DFT results

PET-OMAD-S (machine-learned potential) predicts that AlAuS2 (#166) has a formation enthalpy of -0.74 eV atom⁻¹. r2SCAN+rVV10 predicts that AsP2RbZn4 (#123) (remark: doubtful: it includes the strain energy of another functional's geometry) has a formation enthalpy of -0.37 eV atom⁻¹. MACE-MPA-0 (machine-learned potential) gives AgCa2CuLa2P4 (#8) a formation enthalpy of -1.03 eV atom⁻¹. PBEsol predicts that Li2BrClF8 (P-4) has a formation enthalpy of -1.56 eV atom⁻¹.